Simulation summary

Within PBE0-D3(BJ)//ωB97X-D3(BJ), the gas-phase dissociative ionization e⁻ + Ta(NtBu)(OH)2 → Ta(NtBu)(OH) + OH⁺ + 2 e⁻ (remark: not checked against measurements) is found to have a thermochemical threshold energy at 0 K of 18.39 eV.
the gas-phase dissociative electron attachment e⁻ + GeMe3(OAc) → GeMe3 + OAc⁻ was studied in PBE0-D3(BJ)//ωB97X-D3(BJ) (remark: not checked against measurements), where its thermochemical threshold energy at 0 K equals 1.20 eV.
the gas-phase electron-impact dissociative ionization e + In(SiCl3)Cl2 → In(SiCl3)Cl⁺ + Cl + 2e was studied in ωB97M-V//ωB97X-D3(BJ) (remark: not checked against measurements), where its thermochemical threshold energy at 0 K equals 10.89 eV.
Within PBE0-D3(BJ)//ωB97X-D3(BJ), the gas-phase dissociative electron attachment e⁻ + AlMe3(PMe3) → AlMe3⁻ + PMe3 (remark: not checked against measurements) is found to have a thermochemical threshold energy at 0 K of 1.01 eV.
the gas-phase ion-pair formation e⁻ + SiMe(SiH3) → SiMe⁺ + SiH3⁻ + e⁻ was studied in r²SCAN-D4//ωB97X-D3(BJ) (remark: not checked against measurements), where its thermochemical threshold energy at 0 K equals 8.30 eV.
the gas-phase dissociative electron attachment e⁻ + SeO2F → SeO2 + F⁻ was studied in PBE0-D3(BJ)//ωB97X-D3(BJ) (remark: not checked against measurements), where its thermochemical threshold energy at 0 K equals -1.29 eV.
dissociative electron ionisation of isolated Si(CF3)Cl to Si(CF3)⁺ + Cl + 2e⁻ (cation rearranged) was studied in B2GP-PLYP-D3(BJ)//ωB97X-D3(BJ) (remark: not checked against measurements), where its thermochemical threshold energy at 0 K equals 10.96 eV.
the gas-phase ion-pair formation e⁻ + Cu(N2) → Cu⁻ + N2⁺ + e⁻ was studied in CCSD(T)//ωB97X-D3(BJ) (remark: not checked against measurements), where its thermochemical threshold energy at 0 K equals 14.32 eV.
the ionizing electron–TaF5(OH2) collision producing TaF5 + H2O⁺ + 2e in the gas phase was studied in B2GP-PLYP-D3(BJ)//ωB97X-D3(BJ) (remark: not checked against measurements), where its thermochemical threshold energy at 0 K equals 13.40 eV.
Within CCSD(T)//ωB97X-D3(BJ), the gas-phase dissociative electron attachment e⁻ + GeMe3(SiH3) → GeMe3 + SiH3⁻ (remark: not checked against measurements) is found to have a thermochemical threshold energy at 0 K of 1.81 eV.
the process RuOF2(g) + e⁻ → RuF2(g) + O⁺(g) + 2e⁻ was studied in CCSD(T)//ωB97X-D3(BJ) (remark: not checked against measurements; a large triples correction), where its thermochemical threshold energy at 0 K equals 17.77 eV.
the gas-phase dissociative electron attachment e⁻ + AlHPh → AlH⁻ + Ph was studied in r²SCAN-D4//ωB97X-D3(BJ) (remark: not checked against measurements), where its thermochemical threshold energy at 0 K equals 2.09 eV.
the ionizing electron–V(NH2)3 collision producing V(NH2)2 + NH2⁺ + 2e in the gas phase was studied in r²SCAN-D4//ωB97X-D3(BJ) (remark: not checked against measurements), where its thermochemical threshold energy at 0 K equals 14.50 eV.
Within r²SCAN-D4//ωB97X-D3(BJ), the gas-phase dissociative electron attachment e⁻ + Rh(OMe) → Rh + OCH3⁻ (remark: not checked against measurements; a ground state's spin is unsure; an atom's spin-orbit lowering may be too small) is found to have a thermochemical threshold energy at 0 K of 1.13 eV.
Within B2GP-PLYP-D3(BJ)//ωB97X-D3(BJ), Te(SiH3)⁻ formation through loss of neutral SiH3 in DEA to gaseous Te(SiH3)2 (remark: not checked against measurements) is found to have a thermochemical threshold energy at 0 K of 0.39 eV.
Within r²SCAN-D4//ωB97X-D3(BJ), the gas-phase dissociative ionization e⁻ + Ti(MeCp)Br3 → Ti(MeCp)Br2 + Br⁺ + 2 e⁻ (remark: not checked against measurements) is found to have a thermochemical threshold energy at 0 K of 15.06 eV.
Within ωB97M-V//ωB97X-D3(BJ), the gas-phase dissociative electron attachment e⁻ + SeCl(NMe2) → Se(NMe2)⁻ + Cl (remark: not checked against measurements) is found to have a thermochemical threshold energy at 0 K of 1.15 eV.
Within r²SCAN-D4//ωB97X-D3(BJ), Cl⁻ production by DEA to gas-phase MoOClBr with MoOBr as the neutral fragment (remark: not checked against measurements) is found to have a thermochemical threshold energy at 0 K of 0.89 eV.
F⁻ production by DEA to gas-phase CF2Cl with CFCl as the neutral fragment was studied in B2GP-PLYP-D3(BJ)//ωB97X-D3(BJ) (remark: not checked against measurements), where its thermochemical threshold energy at 0 K equals 0.65 eV.
Within ωB97M-V//ωB97X-D3(BJ), electron-impact ion-pair formation from gas-phase Mo(O2CH)3 yielding Mo(O2CH)2⁺ and O2CH⁻ (remark: not checked against measurements) is found to have a thermochemical threshold energy at 0 K of 8.66 eV.
the gas-phase dissociative electron attachment e⁻ + W(SiMe3)F5 → WF5⁻ + SiMe3 was studied in ωB97M-V//ωB97X-D3(BJ) (remark: not checked against measurements), where its thermochemical threshold energy at 0 K equals -0.38 eV.
the gas-phase dissociative ionization e⁻ + AuCl(NH3) → Au(NH3) + Cl⁺ + 2 e⁻ was studied in r²SCAN-D4//ωB97X-D3(BJ) (remark: not checked against measurements), where its thermochemical threshold energy at 0 K equals 17.44 eV.
the gas-phase dissociative electron attachment e⁻ + InMe(nBu) → InMe⁻ + nBu was studied in PBE0-D3(BJ)//ωB97X-D3(BJ) (remark: not checked against measurements), where its thermochemical threshold energy at 0 K equals 0.70 eV.
the gas-phase dissociative ionization e⁻ + PtCp(OH) → PtCp + OH⁺ + 2 e⁻ was studied in ωB97M-V//ωB97X-D3(BJ) (remark: not checked against measurements), where its thermochemical threshold energy at 0 K equals 16.80 eV.
the gas-phase dissociative electron attachment e⁻ + Ir(acac)(CO)2 → Ir(CO)2⁻ + acac (acac: acetylacetonato) was studied in B2GP-PLYP-D3(BJ)//ωB97X-D3(BJ) (remark: not checked against measurements), where its thermochemical threshold energy at 0 K equals 2.41 eV.
the gas-phase dissociative electron attachment e⁻ + MeNHNH2 → CH3NHNH⁻ + H (parent molecule: methylhydrazine) was studied in PBE0-D3(BJ)//ωB97X-D3(BJ) (remark: not checked against measurements), where its thermochemical threshold energy at 0 K equals 3.55 eV.
the gas-phase dissociative ionization e⁻ + SnF4(NHMe2) → SnF3(NHMe2)⁺ + F + 2 e⁻ was studied in PBE0-D3(BJ)//ωB97X-D3(BJ) (remark: not checked against measurements), where its thermochemical threshold energy at 0 K equals 12.00 eV.
Within r²SCAN-D4//ωB97X-D3(BJ), the gas-phase DEA channel CHF2OCH3 + e⁻ → CH3OCF2⁻ (rearranged) + H (parent molecule: difluoromethyl methyl ether) (remark: not checked against measurements) is found to have a thermochemical threshold energy at 0 K of 0.34 eV.
the gas-phase dissociative ionization e⁻ + aniline → C6H6N⁺ (SMILES [NH]c1ccccc1) + H + 2 e⁻ was studied in r²SCAN-D4//ωB97X-D3(BJ), where its thermochemical threshold energy at 0 K equals 11.85 eV.
Within PBE0-D3(BJ)//ωB97X-D3(BJ), the gas-phase electron-impact dissociative ionization e + GeF3Cl → GeF3⁺ + Cl + 2e (remark: not checked against measurements) is found to have a thermochemical threshold energy at 0 K of 14.08 eV.
the gas-phase electron-impact dissociative ionization e + AsOF → AsF⁺ + O + 2e was studied in B2GP-PLYP-D3(BJ)//ωB97X-D3(BJ) (remark: not checked against measurements), where its thermochemical threshold energy at 0 K equals 14.81 eV.
the BH2⁺ + SiH3 + 2e⁻ channel in electron ionization of gas-phase BH2(SiH3) was studied in CCSD(T)//ωB97X-D3(BJ) (remark: not checked against measurements), where its thermochemical threshold energy at 0 K equals 11.86 eV.